DFT results

Crystal & Space group & Case & Theory & Mean distance to the nearest neighbour [Å] & Distance between the film's outermost nuclei [Å] & Shortest distance between two atoms [Å] \\
\hline
(110) InSn$_{2}$Te$_{4}$ surface & I$\bar{4}$2d & film thickness 11.1 Å & GGA-PBEsol & 2.854 & 10.30 & 2.801 \\